Computed values

* [Hf(HO2)(O2)(OH)3(H2O)]2- in aqueous media, distorted pentagonal bipyramidal, singlet, ligand bound by 3 O, protonated at O; ligand, in any protonation state: peroxide: B3LYP-D4/C-PCM with no outer waters shortest bond length from Hf to the ligand's O 2.075 Å, longest bond length from Hf to the ligand's O 2.222 Å, shortest bond length from Hf to hydroxide 2.088 Å, longest bond length from Hf to hydroxide 2.140 Å, bond length from Hf to water 2.425 Å
* [Hf(HO2)2(O2)(OH)2]2- in aqueous media, distorted pentagonal bipyramidal, singlet, ligand bound by 4 O and 1 OH, protonated at O and coordinated O; ligand, in any protonation state: peroxide: B3LYP-D4/C-PCM with no outer waters shortest bond length from Hf to the ligand's O 2.067 Å, longest bond length from Hf to the ligand's O 2.159 Å, bond length from Hf to the ligand's OH 2.419 Å, shortest bond length from Hf to hydroxide 2.070 Å, longest bond length from Hf to hydroxide 2.125 Å